Calculated properties

We ran DFT (r2SCAN) on the (0001) surface of Hf2Re3Al (P63/mmc) and found that its molecular H2O adsorption energy (DFT, r2SCAN) is -1.23 eV.
We ran r²SCAN, against HSE06's band edges on interstitial Cu in Mg2Al2O5 (C2/m) and found that its position of the defect's donor level below E_CBM is 1.09 eV, its energy of the defect's acceptor level (E_VBM = 0) is 5.08 eV and its deepest defect level measured from the nearest band edge is 1.72 eV.
We ran DFT (r2SCAN) on TiTaS (Pmmn) and found that its net magnetic moment μ is 0.00 μ_B/atom.
When Sr3Fe2O6 (R-3c, #167) is calculated with r²SCAN+U, the maximum local moment m_max is 3.98 μ_B, the spontaneous magnetization is 0.00 T and the energy advantage of parallel spin alignment over the best alternative arrangement is -1 meV per magnetic atom.
When LaLuSi2Se6 (R3, #146) is calculated with DFT (r2SCAN), the density is 4.83 g/cm³, the ΔE vs. competing phases is 73 meV/atom and the cohesion energy is 4.57 eV atom⁻¹.
When NiGaSn(201) surface (P4/nmm, #129) (non-spin-polarized) is calculated with DFT (r2SCAN), the specific surface energy is 0.85 J/m2.
We ran DD-RSH-CAM, as a correction to r²SCAN on aluminum selenide(010) surface (Cc, #9) (remark: edges about 0.6 eV deeper on a face of like energy) and found that its IP (DD-RSH-CAM, most stable surface) is 6.59 eV and its electron affinity (EA) from the DD-RSH-CAM hybrid functional is 3.10 eV.
When SbO(AsO4) (P21/c, #14) is calculated with r²SCAN+rVV10, the m*_DOS,e is 0.36 m_0, the m*_DOS,h is 8.69 m_0, the smallest vertical gap to the next band up among states near the conduction band edge is 1.95 eV, the electron effective mass in the lightest direction is 0.33 m_0, the effective electron mass m_n* in the direction of largest mass is 0.43 m_0 and the energy separation between the CBM and the opposite-spin conduction band edge is 0.00 eV.
We ran hybrid DFT (HSE06) on CuAlSn2P4 (I-4, #82) and found that its calculated VBM–CBM gap is 1.47 eV.
When CdGe(SO4)2(001) surface (C2/m, #12) is calculated with DFT (r2SCAN), the specific surface energy is 0.04 J/m2.
We ran DFT (r2SCAN) on Cs3ZnBr5 (I4/mcm) and found that its net magnetic moment μ is 0.00 μ_B/atom.
We ran DFT (r2SCAN) on Na26GaNb7O32 (P1) (element: Na) and found that its binding energy of the most easily removed Na atom is 1.32 eV, its deintercalation potential of the least strongly bound Na atom is 1.32 V, its volume occupied by the most loosely bound sodium atom is 13.4 Å^3 and its ΔM_tot of the cell on removal of one Na atom is 1 μ_B.